At the PBEsol level, a neutral Te interstitial in MgCd2Se2Te in P3m1 (24-atom cell, from the pure elements) shows a formation energy of 1.92 eV.

According to r²SCAN+SOC, a N_i (q = 0) center in TaNi7 in P-6m2, No. 187 (Ta-rich case, periodic cell with 24 atoms) (remark: doubtful: it includes the strain energy of another functional's geometry) has a formation energy of 0.28 eV.

At the PBEsol level, a Ni_Co (q = 0) center in MnFe5CoNi in Immm, No. 71 (32-atom simulation cell, with respect to the elemental phases) shows a formation energy of 0.30 eV.

At the HSE06 level, a V_Pt (q = 0) center (site 1 of 3) in PdPt3Ge2 in Pmc2_1, No. 26 (24-atom simulation cell, with respect to the elemental phases) (remark: doubtful: it includes the strain energy of another functional's geometry) shows a formation energy of 1.17 eV.

According to HSE06, a Cd_Mg (q = 0) center in ordered Mg0.75Cd0.25Se in P-43m, No. 215 (32-atom simulation cell, with respect to the elemental phases) (remark: doubtful: it includes the strain energy of another functional's geometry) has a formation energy of 1.31 eV.

At the PET-OMat-S+D3(BJ) (machine-learned potential) level, a Sb_As (q = 0) center in ordered InAs0.25Sb0.75 in I-42m, No. 121 (32-atom simulation cell, with respect to the elemental phases) shows a formation energy of 0.28 eV.

At the LDA level, a neutral S-on-Te antisite (next to 3 Hg and 1 Zn) in HgZn2STe2 in P3m1 (24-atom cell, from the pure elements) shows a formation energy of -0.71 eV.

According to r²SCAN+D3(BJ)-ATM, a neutral Ti vacancy (site 1 of 2) in ScTi3 in Pmmn (32-atom cell, Ti-rich) has a formation energy of 2.52 eV.

At the PET-MAD-S 1.6 (machine-learned potential) level, a Ga_i (q = 0) center in La2Cu4Zn3Ga in P-4m2, No. 115 (30-atom simulation cell, with respect to the elemental phases) shows a formation energy of 0.67 eV.

At the PBEsol level, a V_Ti (q = 0) center in 3R-LiTiS2 (52-atom simulation cell, with respect to the elemental phases) shows a formation energy of 3.29 eV.

At the PBEsol level, a neutral Sc vacancy (site 4 of 4) in Sc7AlN8 in Pmmm (32-atom cell, from the pure elements) shows a formation energy of 9.40 eV.

According to WC, a neutral Cu vacancy in BaMgCu in P4/nmm (24-atom cell, from the pure elements) (remark: doubtful: it relaxed to a cell whose proportions differ from the given one's by over 8%) has a formation energy of 0.39 eV.

At the AM05 level, a Ni_i (q = 0) center in SrNiSi in P4/nmm, No. 129 (24-atom simulation cell, with respect to the elemental phases) (remark: doubtful: it includes the strain energy of another functional's geometry) shows a formation energy of 0.61 eV.

At the MS-PBEl level, a H_i (q = 0) center in HfSnGe2O8 in Imm2, No. 44 (36-atom simulation cell, with respect to the elemental phases) (remark: doubtful: it includes the strain energy of another functional's geometry) shows a formation energy of 1.45 eV.

At the r2SCAN level, a V_Cd (q = 0) center (site 6 of 7) in Cd7SnS2Se6 in Cm, No. 8 (32-atom simulation cell, with respect to the elemental phases) shows a formation energy of 1.50 eV.

According to r²SCAN+D3(BJ), a V_Sr (q = 0) center (8-fold site) in Sr4HfO6 in R-3c, No. 167 (44-atom simulation cell, with respect to the elemental phases) has a formation energy of 9.12 eV.

At the r²SCAN-L level, a neutral Sc vacancy in MgSc2Br6 in C2/m (27-atom cell, from the pure elements) (remark: doubtful: it includes the strain energy of another functional's geometry) shows a formation energy of 0.12 eV.

According to PET-OMat-S (machine-learned potential), a V_Ni (q = 0) center in TiRh2Ni in P4/mmm, No. 123 (32-atom simulation cell, with respect to the elemental phases) has a formation energy of 2.06 eV.

According to r²SCAN+SOC, a V_Au (q = 0) center in La2AuCu2 in P4/mbm, No. 127 (30-atom simulation cell, with respect to the elemental phases) (remark: doubtful: it includes the strain energy of another functional's geometry) has a formation energy of 2.10 eV.

According to SevenNet-l3i5 (machine-learned potential), a Pd_Sn (q = 0) center in Pd8InSn2 in Immm, No. 71 (33-atom simulation cell, with respect to the elemental phases) has a formation energy of 2.05 eV.

According to MACE-MPA-0 (machine-learned potential), a v_Ni (q = 0) center (site 3 of 5) in VNi14Ga in P4/mmm, No. 123 (32-atom simulation cell, with respect to the elemental phases) has a formation energy of 1.74 eV.

According to PBEsol, a La_Na (q = 0) center (site 2 of 2) in Na2LaBiTe4 in P2/m, No. 10 (32-atom simulation cell, with respect to the elemental phases) (remark: doubtful) has a formation energy of -0.56 eV.

At the HSE06 level, an Ag_In (q = 0) center in Y3PtAuAgIn3 in P3, No. 143 (27-atom simulation cell, with respect to the elemental phases) (remark: doubtful: it includes the strain energy of another functional's geometry) shows a formation energy of 0.74 eV.

At the LDA level, a V_Sr (q = 0) center in ordered Sr0.5Ca0.5S0.5Se0.5 in R3m, No. 160 (28-atom simulation cell, with respect to the elemental phases) (remark: doubtful: it includes the strain energy of another functional's geometry) shows a formation energy of 7.18 eV.

At the rVV10 level, a V_Rh (q = 0) center in Ag2RhCl6 in R-3, No. 148 (36-atom simulation cell, with respect to the elemental phases) shows a formation energy of 2.68 eV.

At the HSE06 level, a V_Ti (q = 0) center in TiRh2Si in I4/mmm, No. 139 (32-atom simulation cell, with respect to the elemental phases) (remark: doubtful: it includes the strain energy of another functional's geometry) shows a formation energy of 3.04 eV.

At the r2SCAN level, a neutral O interstitial in MgCd2S2Te in P3m1 (24-atom cell, from the pure elements) shows a formation energy of -0.75 eV.

At the HSE06 level, a Mo_Ru (q = 0) center in Mo5RuIrAl in Pmm2, No. 25 (32-atom simulation cell, with respect to the elemental phases) (remark: doubtful: it includes the strain energy of another functional's geometry) shows a formation energy of 0.09 eV.

At the HSE06 level, a neutral Zr vacancy in a sheet of ZrTe3 (32-atom cell, Te-rich) (remark: doubtful: it includes the strain energy of another functional's geometry) shows a formation energy of 1.63 eV.

According to MS1, a V_O (q = 0) center (site 4 of 4) in NaNpCO5 in Pmn2_1, No. 31 (32-atom simulation cell, with respect to the elemental phases) (remark: doubtful: it includes the strain energy of another functional's geometry) has a formation energy of 4.54 eV.

According to r²SCAN+SOC, a Hf_Zr (q = 0) center (site 2 of 3) in HfZrCN in P3m1, No. 156 (36-atom simulation cell, with respect to the elemental phases) (remark: doubtful: it includes the strain energy of another functional's geometry) has a formation energy of -0.06 eV.

According to PBEsol, a N_i (q = 0) center in Y6Sb5Se in C2/m, No. 12 (36-atom simulation cell, with respect to the elemental phases) has a formation energy of 0.32 eV.